Simulation summary

When monoclinic Sc6As2PS3 (#12) is calculated with DFT-r2SCAN, the 3d-projected local density of states at the Fermi level per eV per scandium atom is 0.62, the 4s-projected local density of states at the Fermi level per eV per arsenic atom is 0.003, the 4p-projected local density of states at the Fermi level per eV per arsenic atom is 0.074, the 3p-projected local density of states at the Fermi level per eV per phosphorus atom is 0.053 and the 3p-projected local density of states at the Fermi level per eV per sulfur atom is 0.060.